According to vdW-DF-cx, Sr2SiGeH12 in R-3m (+2.4% biaxial strain in the (0001) plane) has a calculated E_gap of 0.87 eV.